* Ge–Pt pair (neutral atoms, isolated), lowest electronic state found, spin-unrestricted: scalar-relativistic r2SCAN ⟨S²⟩ value at R = 0.35 Å 2.01, ⟨S²⟩ value at R = 0.4 Å 2.01, ⟨S²⟩ value at R = 0.45 Å 2.03, ⟨S²⟩ value at R = 0.5 Å 2.02, ⟨S²⟩ value at R = 0.6 Å 2.01, ⟨S²⟩ value at R = 0.7 Å 2.01
* C in an interstitial site at the commensurate RuAl(110)/TiN(111) interface with Ti termination on the TiN side, one solute atom per 1.64 nm², matched at 13:21 surface cells, rotated by 11.3°, TiN strained by 1.7% and -1.2%: r2SCAN meta-GGA (remark: this method missed its lab check; an idealized interface, with no sites tried inside the TiN; the conductor would break within itself first) Δ(2γ_int) per solute atom in the Rice-Wang model, solute on the TiN fracture surface (negative = embrittling) 0.59 eV, change in ideal work of separation per unit area on solute segregation, solute remaining on the TiN surface 0.06 J/m^2
* OH-terminated amorphous HfO₂ (6.7 OH nm⁻²), reaction [C2H5O]* + MoO2Cl2 → Cl* + [C2H5O]MoO2Cl at a full inhibitor layer of ethanol (bound by EtOH + OH* → C2H5O* + H2O; 5.9 per nm²), 1.19 nm² cell, gas at 10 Pa: transition-state theory on HSE06-D3(BJ)//r2SCAN+rVV10 (remark: not checked against measurements; from a constrained structure, not a true saddle; one patch of a glass that a learned potential made; the constraint may raise the top; with estimated vibrations) Arrhenius parameter Ea for the rate constant from the adsorbed state at 400 °C 0.33 eV, log10 of the rate constant from the adsorbed state in s⁻¹ at 400 °C 9.2, base-10 logarithm of the reactive sticking coefficient, 400 °C -2.8
* c-Si, V_Si-Ge_Si pair, charge +1, spin 1/2, about Cs symmetry: HSE06 hybrid DFT (remark: sensitive to the k-mesh) total spin-up minus spin-down population of the Ge atoms 0.06 electrons, total spin-up minus spin-down population of the Si atoms 0.94 electrons
* ScAl₃ (Pm3̄m), In_Al center: LAK + defect scattering theory (remark: not checked against measurements) residual resistivity per atomic percent in the dilute limit 0.662 μΩ cm per at.%
* the gas-phase dissociative ionization e⁻ + Ir(iPr-amd)(CO)2 → Ir(iPr-amd)(CO) + CO⁺ + 2 e⁻, iPr-amd: N,N'-diisopropylacetamidinato: B2GP-PLYP-D3(BJ)//ωB97X-D3(BJ) (remark: not checked against measurements) thermodynamic threshold energy at 0 K 17.05 eV
* reaction Ti(CH3)2Cp2* → Ti(cyclo[CCHCHCHCH])(CH3)2(Cp)* + H* on Si-terminated C54-TiSi2(111) precovered with 17.6 Ti per nm², 1.82 nm² cell: harmonic transition-state theory on optB88-vdW//rev-vdW-DF2 (remark: the same calculation in rev-vdW-DF2 missed its lab check on clean surfaces' barriers; the program warned about an electronic state; the barrier may be too low, as DFT didn't follow the whole path; may be too fast, as any rise to the separated fragments isn't counted) common logarithm of the reaction probability per molecule striking the surface from the gas at 300 °C 0.0
* bilayer MoSe₂ (0° twist, halfway between AbA BcB and AbA CaC), at +4% biaxial strain, sites lettered from the bottom, anions in capitals: rev-vdW-DF2 (remark: not checked against measurements; sensitive to the choice of valence shells) total energy relative to the AbA BcB configuration 20.77 meV per unit cell, vdW gap d_vdW (atomic plane to atomic plane) 3.201 Å
* reaction PhMe* + O* → cyclo[C(CH2)CHCHCHCHCH]* + OH* on Mo(110): optB88-vdW//rev-vdW-DF2 (remark: the same calculation in rev-vdW-DF2 missed its lab check) ETS − EIS, with the reactants adsorbed separately as the initial state 1.25 eV
* a-InGaZnO₄ model prepared by cooling at 270 K/ps, O atom (neighbours Ga at 1.87 Å (which has 4 O), Ga at 2.04 Å (5 O), Zn at 2.24 Å (5 O), In at 2.25 Å (6 O), Zn at 2.48 Å (3 O); 3.72 Å from the defect) at an O vacancy (charge 0; the missing O was bonded to 1 In and 2 Zn; nearest metals Zn at 1.4 Å, In at 1.7 Å, Zn at 1.8 Å, In at 3.2 Å and Zn at 3.5 Å), 1 eV broadening, energy scale calibrated to ZnO's measured peak: LAK with a full core hole on r2SCAN geometries (remark: not checked against measurements; a learned potential made the glass; the structure isn't a minimum in HSE06) maximum cross-section σ_max of the 1st of 2 O K-edge absorption peaks 1.03 Mb, O K-edge absorption cross section at the 2nd of 2 peaks 0.89 Mb
* gas-phase DEA reaction IrO₂I₂ + e⁻ → IrO₂I + I⁻: CCSD(T)//ωB97X-D3(BJ) (remark: not checked against measurements; some of this molecule's thresholds have a large triples correction) thermodynamic threshold energy at 0 K -2.61 eV
* gaseous In(C5Me5)Me⁻, singlet, rearranged, anion of: methyl(pentamethylcyclopentadienyl)indium: ωB97X-D3(BJ) (remark: a structure keeps a stray imaginary mode) shortest d(In–C) 2.306 Å
* pristine RuAl (110) facet, N atom (bonded to 2 C and Ti; N-C 1.45 Å, N-Ti 1.99 Å) of intact adsorbed Ti(NMe2)4, coverage 1.00 per nm²: r2SCAN ΔSCF on r2SCAN+rVV10 geometries (remark: its lab check passed, but had no case like this; the hole is probably overscreened in this small cell; a charge-transfer final state, so the main line may lie higher) N 1s core-level binding energy relative to EF (calibrated against one experimental peak) 397.67 eV
* sapphire (Al₂O₃), P_Al center, charge +2: r2SCAN meta-GGA (remark: such values missed their lab check, which had only other elements) defect-induced change in the 2p binding energy of one aluminum atom 2.7 Å from the center of the defect (initial-state model, relative to the perfect crystal) 0.99 eV, initial-state Al 2p core-level binding-energy shift relative to the perfect crystal, averaged over 3 atoms 2.8 Å from the defect center 0.86 eV, initial-state Al 2p core-level binding-energy shift relative to the perfect crystal, averaged over 3 atoms 3.3 Å from the defect center 0.88 eV, defect-induced change in the 2p binding energy of one aluminum atom 3.6 Å from the center of the defect (initial-state model, relative to the perfect crystal) 0.81 eV
* fluorinated anatase TiO2(101), with 10.3 F per nm², reaction Ti(CH3)* + F* + CH4(g) → Ti(CH3)2* + HF(g) at a top Ti atom (originally bonded to 4 O and 2 F), 1.16 nm² cell: r2SCAN+rVV10 (remark: not checked against measurements; a state may be metastable) reaction energy of ligand uptake 2.60 eV
* gas-phase dissociation GaMe2(NH2)⁺ → GaMe2⁺ + NH2: ωB97M-V//ωB97X-D3(BJ) (remark: not checked against measurements) fragmentation energy at 0 K 1.28 eV
* clean Cu(100) single-crystal surface, ordered monolayer of the alkyne C14H26 (R-C≡CH → RCC* + ½ H2, R = dodecyl), 3.94 molecules per nm², 1 per cell: rev-vdW-DF2 (remark: this kind of calculation missed its lab check) monolayer thickness d between the uppermost atoms of the uncoated substrate and of the molecules, neglecting H 12.1 Å
* O vacancy near the interface of SiO2 on the polar faces of 4H-SiC (model 3), 1.7 Å into the amorphous SiO2 from interface 2, the C face, (000-1), of 4H-SiC against SiO2, at a site bonded to 2 Si: HISS (remark: one site in one model; shallow levels aren't counted) stable charge state across the 4H-SiC band gap 0.00 e
* Ni₂Si (Pnma), oxygen trapped by the silicon vacancy, O next to 1 Si and 4 Ni: r2SCAN meta-GGA net Bader charge of oxygen -1.35 e, V_Bader(O) 9.4 Å3
* macedonite (TiPbO₃), Wᵢ center, in the growth that favours it most, with chemical potentials relative to the elements of -1.73 eV for W: r2SCAN with HSE06 band edges (remark: a lower state may be missing; an unsure finite-size correction; the guest may have taken a host atom's site; not checked against measurements) defect formation energy ΔHD,q (q = +6, EF = EV) -5.72 eV, defect formation energy ΔHD,q (q = +5, EF = EV) -3.99 eV, midgap formation energy 3.45 eV
* Hf₀.₅Zr₀.₅O₂ with the monoclinic P21/c structure and dual cation substitution by Al (6.25%) and W (3.12%), stress-free, one quasi-random Zr15Hf14Al2WO64 cell: r2SCAN+rVV10 mean Bader net atomic charge on aluminum 2.60 e, mean Bader net atomic charge on hafnium 2.72 e, mean Bader net atomic charge on zirconium 2.68 e, mean Bader net atomic charge on tungsten 3.13 e, mean Bader net atomic charge on oxygen -1.35 e
* H* + BCl* → B* + HCl* on Ru(0001): harmonic transition-state theory on rev-vdW-DF2 (remark: this method missed its lab check on barriers; only an estimate, as no saddle converged) log10 of the forward rate constant in site⁻¹ s⁻¹ at 200 °C and unit coverages -7.3, log10 of the forward rate constant in site⁻¹ s⁻¹ at 300 °C and unit coverages -3.6, log10 of the forward rate constant in site⁻¹ s⁻¹ at 400 °C and unit coverages -1.0, log10 of the site-normalized backward rate constant in s⁻¹ at unit coverages, 300 °C 10.1
* ordered In₀.₁₂₅Al₀.₈₇₅N (Cm), P_Al center, an ordered alloy, on the 2a site with 4 N neighbours at a mean 1.91 Å: HSE06 hybrid DFT (remark: a further charge may be stable) highest stable charge state 2 e, lowest stable charge state q 0.00 e
* HfZrO4 (Pc), Rh on Hf's site, polar orthorhombic phase, Hf and Zr in alternate (001) planes, charge -1: r2SCAN meta-GGA (remark: such values missed their lab check) initial-state O 1s BE shift vs. pristine bulk (one atom at 2.0 Å from the defect center, lower-valued of 2 distinct environments there) 0.20 eV, average initial-state O 1s core-level shift (CLS, binding-energy scale) from pristine bulk for 2 atoms in the shell 2.0 Å from the defect center, higher in value of the shell's 2 environments 0.37 eV, initial-state O 1s core-level binding-energy shift relative to the perfect crystal, averaged over 2 atoms 2.1 Å from the defect center -0.09 eV, defect-induced change in the 1s binding energy of one oxygen atom 2.3 Å from the center of the defect (initial-state model, relative to the perfect crystal) -0.28 eV, defect-induced change in the 1s binding energy of one oxygen atom 2.9 Å from the center of the defect (initial-state model, relative to the perfect crystal) -0.66 eV, defect-induced change in the 1s binding energy of one oxygen atom 3.3 Å from the center of the defect (initial-state model, relative to the perfect crystal) -0.12 eV
* gas-phase reaction Rh(EtCp)(chd) + H2 → RhH(chd) + EtCpH, chd: 1,3-cyclohexadiene: ωB97M(2)//PBE0-D3(BJ) (remark: not checked against measurements) ΔrH(298 K) 275.8 kJ mol⁻¹
* gaseous CdCl, name: cadmium monochloride: binary-encounter-Bethe (BEB) theory on Hartree-Fock orbitals with an ωB97M-V threshold (remark: not checked against measurements) Maxwellian-averaged ionization rate coefficient at an electron temperature of 2 eV 3.6e-16 m³/s, Maxwellian-averaged ionization rate coefficient at an electron temperature of 3 eV 2.4e-15 m³/s, Maxwellian-averaged ionization rate coefficient at an electron temperature of 5 eV 1.4e-14 m³/s, Maxwellian-averaged ionization rate coefficient at an electron temperature of 10 eV 6.1e-14 m³/s
* decomposition of surface-bound COOH to surface-bound CO₂ and hydrogen adatom on Pt(111): harmonic transition-state theory on rev-vdW-DF2 (remark: this method missed its lab check on barriers) log10(kf/s⁻¹) at 200 °C 7.5, log10(kf/s⁻¹) at 300 °C 8.6, log10(kf/s⁻¹) at 400 °C 9.4, log10 of the site-normalized backward rate constant in s⁻¹ at unit coverages, 300 °C 5.0
* silicon-doped rocksalt GaN, dopant site fraction 18.8%, compensating cation-vacancy site fraction 6.25%, stress-free, one quasi-random Ga36Si9N48 cell: r2SCAN+rVV10 effective coordination number around Ga 5.5, average length of bonds to Ga 2.070 Å, effective coordination number around Si 5.4, average length of bonds to Si 1.906 Å, effective coordination number around N 5.0, average length of bonds to N 2.026 Å
* HfO₂ with the monoclinic P21/c structure and dual cation substitution by Ca (6.25%) and Mo (6.25%), stress-free, one quasi-random Hf28Ca2Mo2O64 cell: r2SCAN+rVV10 β angle 99.1 degrees, volume per cation 34.31 Å3
* gaseous Pt(PMe3), name: (trimethylphosphine)platinum: ωB97M-V//ωB97X-D3(BJ) (remark: not checked against measurements; more diffuse functions might bind the anion more) adiabatic electron affinity (EA_a) 0.13 eV, vertical detachment energy (VDE) of the anion 0.17 eV
* system of two uncharged Tc atoms in free space, lowest electronic state found, head-on collision, by centre-of-mass energy: scalar-relativistic LDA (remark: not checked against measurements) minimum interatomic separation R_min in a collision at 1 eV 1.543 Å, minimum interatomic separation R_min in a collision at 3 eV 1.512 Å, minimum interatomic separation R_min in a collision at 10 eV 1.432 Å, minimum interatomic separation R_min in a collision at 30 eV 1.301 Å, minimum interatomic separation R_min in a collision at 100 eV 1.102 Å, minimum interatomic separation R_min in a collision at 300 eV 0.900 Å
* gaseous GeCl3(dmae), name: trichloro(2-dimethylaminoethoxy)germane: binary-encounter-Bethe (BEB) theory on Hartree-Fock orbitals with an ωB97M-V threshold (remark: not checked against measurements) peak electron-impact TICS 24.7 Å², peak position of the electron-impact ionization cross section 77 eV